Simulation summary

| Crystal | Symmetry | Method | Incompressibility [GPa] |
|---|---|---|---|
| Na2NiCoO4 | #15 | r²SCAN | 158 |
| MoCrGe4 | #22 | PBEsol | 160 |
| MoZn3 | #221 | r²SCAN | 154 |
| Cu2FeGaTe4 | #121 | r2SCAN+rVV10 | 58 |